Calculations on Ga2Al2SnO8 (C2/m) with PBEsol (remark: without LO-TO splitting) yield an ω_max(Γ) of 820 cm-1.